Q: What does HSE give for the lithium titanium nitride LiTi$_{2}$N$_{3}$ (C2/m, #12)?
A: The magnetization M is 0.0 Bohr magnetons per atom.

Q: What does r2SCAN+rVV10 give for LuPd (Cmcm)?
A: The magnetization M is 0.0 Bohr magnetons per atom.

Task: estimate the r²SCAN result for Ru$_{4}$Cu intermetallic (P-3m1, #164).
Answer: magnetization M 0.0 Bohr magnetons per atom

Q: What does r²SCAN give for TiAl$_{7}$ intermetallic (Fm-3m, #225)?
A: The magnetization M is 0.0 Bohr magnetons per atom.

Task: estimate the B3LYP result for BeCd$_{11}$MgO$_{24}$Zn$_{11}$ (P1, #1).
Answer: magnetization M 0.0 Bohr magnetons per atom

Q: What does r²SCAN give for Al$_{3}$As$_{3}$Si$_{2}$ (Pmn2$_{1}$, #31)?
A: The magnetization M is 0.0 Bohr magnetons per atom.

Task: estimate the r2SCAN+rVV10 result for Ni3IrGe4 (Pm).
Answer: magnetization M 0.0 Bohr magnetons per atom

Q: What does r²SCAN give for the palladium gallium sulfide PdGa$_{2}$S$_{4}$ (P2/c, #13)?
A: The magnetization M is 0.0 Bohr magnetons per atom.

Q: What does r²SCAN give for O$_{3}$Te (P6$_{3}$/mmc, #194)?
A: The magnetization M is 0.0 Bohr magnetons per atom.

Task: estimate the r²SCAN result for Al$_{2}$GeMgO$_{6}$ (R-3, #148).
Answer: magnetization M 0.0 Bohr magnetons per atom

Task: estimate the r²SCAN result for the zinc beryllium telluride Zn$_{2}$Be$_{3}$Te$_{5}$ (Cmc2$_{1}$, #36).
Answer: magnetization M 0.0 Bohr magnetons per atom

Q: What does r2SCAN+rVV10 give for the strontium zinc oxide SrZn$_{3}$O$_{4}$ (P2/c, #13)?
A: The magnetization M is 0.0 Bohr magnetons per atom.

Q: What does r2SCANh give for CrO$_{8}$SiTe (C222$_{1}$, #20)?
A: The magnetization M is 0.0 Bohr magnetons per atom.

Task: estimate the r²SCAN result for the sodium titanium oxide Na$_{2}$Ti$_{6}$O$_{11}$ (C2/m, #12).
Answer: magnetization M 0.0 Bohr magnetons per atom

Task: estimate the r²SCAN result for CHf$_{2}$N$_{2}$Sc (Pmma, #51).
Answer: magnetization M 0.0 Bohr magnetons per atom

Task: estimate the r²SCAN result for the zirconium iridium boride Zr$_{2}$Ir$_{6}$B (Fm-3m, #225).
Answer: magnetization M 0.0 Bohr magnetons per atom